Computed values

Task: estimate the HSE12s result for In on the Zn site in monoclinic ZnPd7Sb2As2 [C2/m, #12] (on 1 of 4 sublattice sites).
Answer: density of states within about 0.4 eV of the Fermi energy 0.324 states/eV per atom